Simulation summary

Calculations on Co2P (Pnma) with the RPA on formation and cohesion (on r²SCAN's orbitals) (remark: from ferromagnetic hcp Co) yield a RPA energy of formation ΔE_f of -0.36 eV atom⁻¹. As measured, it has a formation enthalpy of -45 kcal/mol (298 K).